Calculated properties

compound  system  method  remark  log10 of the uptake rate on Cu(111) over that on SiO2 (150 °C)  log10 of the uptake rate on Cu(111) over that on SiO2 (250 °C)  log10 of the uptake rate on Cu(111) over that on SiO2 (350 °C)
bare Cu(111) versus amorphous SiO2 with 4.1 OH per nm²  initial uptake of Hf(NO3)4 after the inhibitor acetylacetone (enol) (100 Pa; a layer with a one-molecule gap in each cell wherever it stays), precursor at 10 Pa  transition-state theory on rev-vdW-DF2//r2SCAN+rVV10 (no better than guessing on published processes)  this method missed its lab check on sticking probabilities; first steps on ideal surfaces, not a film's selectivity; one patch of a glass that a learned potential made; the slab has a lower form; this approach missed its lab check on selectivity; uptake on Cu(111) may be too high  4.7  5.0  5.2